{"compound": "(110)-oriented FeCoPd2 surface", "space_group": "Pmmm, orthorhombic", "system": "6.6 Å thin film", "method": "EAM (force field)", "surface energy σ [J/m^2]": 1.62}
{"compound": "(010)-oriented Ni2GeSi surface", "space_group": "Pmc21, orthorhombic", "system": "5.6 Å thin film", "method": "BLYP", "remark": "doubtful: it includes the strain energy of another functional's geometry", "surface energy σ [J/m^2]": 1.48}
{"compound": "Mo3CrN4", "space_group": "P-3m1", "system": "(10-10) surface, 4.9 Å film", "method": "LDA", "remark": "doubtful: it includes the strain energy of another functional's geometry", "surface energy σ [J/m^2]": 2.14}
{"compound": "(010)-oriented FeCoAs2 surface", "space_group": "Pmn21, orthorhombic", "system": "15.6 Å thin film", "method": "PBEsol", "remark": "doubtful", "surface energy σ [J/m^2]": 2.48}
{"compound": "(010)-oriented In3PSb2 surface", "space_group": "Imm2, orthorhombic", "system": "20.1 Å thin film", "method": "r2SCAN", "remark": "doubtful: it includes the strain energy of another functional's geometry", "surface energy σ [J/m^2]": 0.44}
{"compound": "(100)-oriented KC surface", "space_group": "Immm, orthorhombic", "system": "7.0 Å thin film", "method": "PET-OMat-S (machine-learned potential)", "surface energy σ [J/m^2]": 0.29}
{"compound": "(11-20)-oriented trigonal Y2O2S surface", "system": "7.5 Å thin film", "method": "vdW-DF-cx", "remark": "doubtful: it includes the strain energy of another functional's geometry", "surface energy σ [J/m^2]": 1.50}
{"compound": "Zr3C2", "space_group": "R-3c", "system": "(0001) surface, 5.4 Å film", "method": "PET-OMAD-S (machine-learned potential)", "surface energy σ [J/m^2]": 1.99}
{"compound": "(100)-oriented CuInSe2 surface", "space_group": "Pmn21, orthorhombic", "system": "8.3 Å thin film", "method": "PET-MAD-S 1.6 (machine-learned potential)", "surface energy σ [J/m^2]": 0.35}
{"compound": "(110)-oriented β-Sn surface", "system": "4.1 Å thin film", "method": "RPBE", "surface energy σ [J/m^2]": 0.32, "experiment": "Sn (I41/amd): mean surface energy 0.68 J/m² (solid at melting point)"}
{"compound": "(010)-oriented Bi2Sb2SeTe5 surface", "space_group": "Cm, monoclinic", "system": "8.6 Å thin film", "method": "PBE", "remark": "doubtful: it includes the strain energy of another functional's geometry", "surface energy σ [J/m^2]": 0.29}
{"compound": "MgFeF4", "space_group": "Cmmm", "system": "(100) surface, 13.3 Å film", "method": "PBEsol", "surface energy σ [J/m^2]": 0.51}